Computed values

[DFT-HSE06] alpha-quartz SiO2, Ge_Si–Sn_Si complex, charge -1, spin 1/2, about C1 symmetry, nucleus: Si with 4 O at 1.58 to 1.63 Å, 3.34 Å from the atom with the most spin (remark: a lower, rearranged state exists): net spin on the atom (in its Voronoi cell) = 0.003 electrons, net s spin on the atom (in its PAW sphere) = 0.001 electrons, net p spin on the atom (in its PAW sphere) = 0.002 electrons
[DFT-r2SCAN] PdSi (Pnma), isolated [001] wire in vacuum, 0.93 nm in diameter,, 28-atom Pd14Si14 repeat unit: share of the bulk's bonds lost in the ideal cut (bonds of up to 2.93 Å) = 27 %, share of undercoordinated atoms in the ideal cut = 75 %
[r2SCAN on HSE06 geometries] monoclinic HfO2 (P21/c), Lu on Hf's site next to Ta on Hf's site, charge -1, spin 1/2, about C1 symmetry: net spin on all the Hf atoms = 0.10 electrons, net spin on all the Lu atoms = 0.00 electrons, net spin on all the O atoms = 0.26 electrons, net spin on all the Ta atoms = 0.64 electrons
[PBEsol (partly with r2SCAN force constants) + T-matrix and Boltzmann transport] zinc-blende GeSi, O_Ge defect, ordered supercell, q = -1, 1 unpaired electron, off-site O (interstitial–vacancy-like), no phonon–carrier scattering (remark: the same calculation in r2SCAN missed its lab check on dopants that give free carriers; leaves out scattering by the defect's spin or reorientation; rough, as it's largely extrapolated to long waves; from a small supercell, whose images affect the defect strongly; the real, disordered material conducts heat much less well; rough, as an atom is too loosely held to be harmonic; the force constants are rough): lattice thermal conductivity at 300 K (1e21 defects/cm³) = 8.62 W/(m K)